First-principles data

We ran HSE06 ΔSCF on r2SCAN+rVV10 geometries on a Mo atom (in Cl2H2MoO2; bonded to 2 O and 2 Cl, and to O of the surface) of the adsorbed product of the step O-MoCl3(OH)* + H2O → O-MoCl2(OH)2* + HCl (earlier: MoCl5 binds at O-H and loses Cl as HCl, then H2O replaces the grafted group's Cl with OH, releasing HCl) on α-cristobalite SiO2(101) with 4.9 single silanols per nm² (coverage 0.61 per nm²) (remark: its lab check passed, but had no case like this; its calibration, in a metal, may not carry over; the product may have lower forms; about the mean of a spin-split line; functionals disagree widely; less sure for a transition metal in a compound) and found that its Mo 3d5/2 XPS binding energy referred to the vacuum level of the surface before adsorption and calibrated to a single measured peak is 239.28 eV.

We ran r2SCAN ΔSCF on r2SCAN+rVV10 geometries on an O atom (bonded to C; one of 5 alike) of intact adsorbed W(CO)6 on bare amorphous InGaZnO4 (coverage 0.86 per nm²) (remark: its lab check passed, but had no case like this; one small patch, and a learned potential made the glass; a bond of the surface opens) and found that its O 1s XPS binding energy referred to the vacuum level of the surface before adsorption and calibrated to a single measured peak is 539.20 eV, its binding energy offset of the oxygen 1s photoemission peak from the substrate's own peak is 3.16 eV, its initial-state contribution to the O 1s core-level shift relative to the substrate peak is 2.78 eV and its screening component of the substrate-referenced oxygen 1s binding-energy shift is 0.38 eV.